DFT results

Q: What does DFT (LDA) give for HfFe4Al8 (space group #139) (at p = 5 GPa)?
A: The total magnetic moment per atom is 0.31 μB/atom.

Q: What does DFT-PBEsol give for Sc3CoAg2 (space group #123)?
A: The total magnetic moment per atom is 0.07 μB/atom.